Simulation summary

Compound, System, Theory, Lowest Wiberg bond order from Cr to ammonia, Highest Wiberg bond order from Cr to ammonia, WBO(Cr–OH), Cr–O(H2O) WBI
aqueous [Cr(NH3)4(OH)(H2O)]²⁺ ion, "octahedrally coordinated, quartet spin state", ωB97M-V/SMD//B3LYP-D4 with no outer waters, 0.32, 0.41, 0.61, 0.28